Calculated properties

r2SCAN run on hexagonal La2O3 (P-3m1), B on La's site (remark: this charge state isn't settled) finished: distance from the B atom to its nearest neighbour, O (charge +3) = 1.38 Å, displacement of the B atom from the lattice site (charge +3) = 1.20 Å, distance from the B atom to its nearest neighbour, O (charge +2) = 1.38 Å, displacement of the B atom from the lattice site (charge +2) = 1.23 Å, distance from the B atom to its nearest neighbour, O (charge 0) = 1.39 Å, displacement of the B atom from the lattice site (charge 0) = 1.34 Å
r2SCAN run on alpha-aluminum(III) oxide, B at the O position finished: distance from the B atom to its nearest neighbour, O (charge +5) = 1.27 Å, distance from the B atom to its nearest neighbour, O (charge +4) = 1.34 Å, displacement of the B atom from the lattice site (charge +4) = 1.59 Å